Calculated properties

| Formula | Space group | Theory | Result | measured |
|---|---|---|---|---|
| Sc$_{2}$Fe$_{3}$Co | R$\bar{3}$m, No. 166 | DFT (r2SCAN) | DOS at E$_{F}$ 0.32 per eV per atom | - |
| RhSbSe | P2$_{1}$3, No. 198 | DFT (r2SCAN) | G-modulus 75.1 GPa; modulus of elasticity in tension 187 GPa; ν 0.25; crystal density 8.36 g/cc; incompressibility K 122 GPa; universal elastic anisotropy index 0.18 | density 8.56 g/cm³ (pyrite type, 298 K, ordered, X-ray density) |
| Au$_{5}$Si$_{2}$Te$_{7}$ | C2, No. 5 | r2SCAN+rVV10 | Au 5d partial density of states at the Fermi level per eV per Au atom 0.20; Si 3p partial density of states at the Fermi level per eV per Si atom 0.056; Te 5s partial density of states at the Fermi level per eV per Te atom 0.006; Te 5p partial density of states at the Fermi level per eV per Te atom 0.43 | - |
| Sc$_{4}$MgC$_{2}$Te | P$\bar{6}$m2, No. 187 | DFT (r2SCAN) | Re(ε) at 633 nm 5.4; imaginary relative permittivity (2nk) at 633 nm 9.9 | - |
| rhombohedral trimethylindium (C$_{3}$H$_{9}$In) | - | r2SCAN+rVV10 | mean In Bader volume 19.6 Å³; mean C Bader volume 13.6 Å³; mean H Bader volume 7.2 Å³ | - |
| gallosilicate sodalite Na$_{4}$Ga$_{3}$Si$_{3}$O$_{12}$Cl | - | DFT (r2SCAN) | formation energy -2.50 eV per atom | - |
| CsMg$_{4}$Sb$_{2}$As | P4/mmm, No. 123 | r2SCAN+rVV10 | effective mass of holes in the a–b plane 0.66 m0; effective mass of holes in the c direction 1.4 m0 | - |
| AgRhO$_{3}$ | Pmma, No. 51 | DFT (r2SCAN) | Ag 4d partial density of states at the Fermi level per eV per Ag atom 0.34; Rh 4d partial density of states at the Fermi level per eV per Rh atom 1.11; O 2p partial density of states at the Fermi level per eV per O atom 0.43 | - |
| CaAg$_{2}$Zn | Cmcm, No. 63 | DFT (r2SCAN) | free-carrier plasma energy without interband screening 5.13 eV; smallest eigenvalue of the unscreened plasma frequency tensor 4.84 eV; lowest plasmon frequency 8.22 eV; LSPR quality factor −ε′/ε″ (λ = 633 nm) 1.8; solar absorptivity of the opaque material 21 %; visible light transmission (VLT) through a 10 nm film 40 % | - |
| Ni3Cr2Ti(PO4)6 | R3 | r2SCAN+U | mean Ni Bader volume 8.3 Å³; mean Cr Bader volume 8.5 Å³; mean Ti Bader volume 6.8 Å³; mean P Bader volume 2.8 Å³; mean O Bader volume 14.5 Å³ | - |
| Ba$_{2}$CaAsO$_{6}$ | Fm$\bar{3}$m, No. 225 | DFT (r2SCAN) | reflectivity for light of wavelength 450 nm 8 %; reflectivity for light of wavelength 550 nm 7 %; reflectivity for light of wavelength 633 nm 5 %; reflectivity for light of wavelength 650 nm 5 % | - |
| MgTi$_{3}$V$_{5}$O$_{16}$ | P1, No. 1 | r2SCAN+U | mean Bader charge on magnesium atoms 1.76 e; mean Bader charge on titanium atoms 2.35 e; mean Bader charge on vanadium atoms 2.08 e; mean Bader charge on oxygen atoms -1.20 e | - |
| Y$_{4}$Te$_{2}$SeS$_{4}$ | C2/m, No. 12 | r2SCAN+rVV10 | bandgap pressure coefficient α$_{P}$ -53.2 meV/GPa; theoretical V(dE_g/dV) 3.17 eV; theoretical V(∂E$_{g}$^dir/∂V) 3.17 eV; incompressibility K 59.5 GPa | - |
| Sr$_{2}$Fe$_{2}$F$_{10}$·H$_{2}$O | Cmce, No. 64 | r2SCAN+U | magnetization M 0.00 Bohr magnetons per atom | - |
| Sc2Pt2In3Al | Cm | DFT (r2SCAN) | reflectivity for light of wavelength 450 nm 49 %; reflectivity for light of wavelength 550 nm 51 %; reflectivity for light of wavelength 633 nm 55 %; reflectivity for light of wavelength 650 nm 55 % | - |
| Y$_{2}$Ni$_{2}$Sn | Immm, No. 71 | DFT (r2SCAN) | abs. cross section per particle volume (small sphere in water, 400–700 nm) 19 μm²/μm³; abs. cross section per particle volume (small sphere in water, 700–1350 nm) 5.6 μm²/μm³ | - |
| Sc$_{4}$CuC$_{2}$Sb | P$\bar{6}$m2, No. 187 | DFT (r2SCAN) | DOS at E$_{F}$ 0.35 per eV per atom | - |
| Hf$_{4}$CTe$_{5}$ | C2/m, No. 12 | DFT (r2SCAN) | number of electrons in occupied 5d states per Hf atom 2.9; number of electrons in occupied 2p states per C atom 3.4; DOS-weighted average of E − E$_{F}$ over occupied C 2p states -3.63 eV; number of electrons in occupied 5s states per Te atom 1.8; DOS-weighted average of E − E$_{F}$ over occupied Te 5s states -11.21 eV; number of electrons in occupied 5p states per Te atom 4.3 | - |
| Zr$_{2}$GeAs$_{3}$ | P$\bar{4}$m2, No. 115 | DFT (r2SCAN) | DOS-weighted average of E − E$_{F}$ over occupied As 4s states -10.89 eV; number of electrons in occupied 4p states per As atom 3.6; DOS-weighted average of E − E$_{F}$ over occupied As 4p states -2.99 eV | - |
| La$_{2}$AgScTe$_{5}$ | Cmc2$_{1}$, No. 36 | r2SCAN+rVV10 | number of electrons in occupied 4d states per Ag atom 9.8; centroid of the occupied Ag 4d PDOS (E$_{VBM}$ = 0) -4.72 eV; number of electrons in occupied 5d states per La atom 1.9; number of electrons in occupied 4f states per La atom 0.2; centroid of the occupied La 4f PDOS (E$_{VBM}$ = 0) -1.92 eV; number of electrons in occupied 3d states per Sc atom 1.7 | - |
| Sr2MnTaO6 | C2/m | r2SCAN+U | shortest Mn–O distance 1.93 Å; shortest Ta–O distance 1.96 Å; shortest Sr–O distance 2.51 Å | - |
| Sr$_{3}$Zn$_{9}$Ga$_{2}$ | Immm, No. 71 | DFT (r2SCAN) | main component V$_{zz}$ of the EFG tensor at Ga -3.34 ×10²¹ V/m²; η$_{Q}$(Ga) 0.54; magnitude of C$_{Q}$(Ga) 13.8 MHz; highest-frequency Ga NQR line 7.24 MHz | - |
| Mg2ZnSe2S | Cmc21 | r2SCAN shifted to the HSE06 gap | long-wavelength index of refraction 2.16; high-frequency dielectric constant 4.65; refractive index at 589 nm 2.24; double refraction at long wavelengths 0.018; Δn at 589 nm 0.022; Abbe value 18 | - |
| monoclinic TiCrF6 | C2/m, No. 12 | r2SCAN+U | magnetisation μ$_{0M}$ 0.44 T | - |
| Ta$_{5}$Mo$_{4}$ | P$\bar{3}$m1, No. 164 | DFT (r2SCAN) | DOS at the Fermi level (SOC included) 0.77 per eV per atom | - |
| Na$_{3}$Pm$_{2}$(BO$_{3}$)$_{3}$ | Amm2, No. 38 | DFT (r2SCAN) | average electron effective mass 0.56 m0 | - |
| HgZnNiF$_{6}$ | P$\bar{3}$1c, No. 163 | r2SCAN+U | mean atomic spin moment of nickel including its induced spin density 2 μ_B | - |
| BaAu$_{4}$In$_{2}$Ga | R$\bar{3}$m, No. 166 | DFT (r2SCAN) | stiffness coefficient c$_{11}$ 88.6 GPa; stiffness coefficient c$_{12}$ 63.1 GPa; stiffness coefficient c$_{13}$ 43.5 GPa; stiffness coefficient c$_{33}$ 76.4 GPa; stiffness coefficient c$_{44}$ 5.4 GPa; stiffness coefficient c$_{14}$ -1.5 GPa | - |
| ZnInAsTe | R3m, No. 160 | r2SCAN+rVV10 | centroid of the occupied Te 5p PDOS (E$_{VBM}$ = 0) -2.59 eV | - |
| Cs$_{6}$SI$_{4}$ | R$\bar{3}$c, No. 167 | r2SCAN+rVV10 | mean Bader charge on cesium atoms 0.79 e; mean Bader charge on sulfur atoms -1.45 e; mean Bader charge on iodine atoms -0.82 e | - |
| Sr$_{3}$SnS$_{4}$ | I4/mmm, No. 139 | r2SCAN+rVV10 | bandgap pressure coefficient α$_{P}$ -49.8 meV/GPa; theoretical V(dE_g/dV) 2.79 eV; theoretical V(∂E$_{g}$^dir/∂V) 2.69 eV; incompressibility K 56.1 GPa | - |
| LiCu2O2 | Pnma | r2SCAN+U | main component V$_{zz}$ of the EFG tensor at Li 0.127 ×10²¹ V/m²; η$_{Q}$(Li) 0.28; magnitude of C$_{Q}$(Li) 0.123 MHz; highest-frequency Li NQR line 0.062 MHz | - |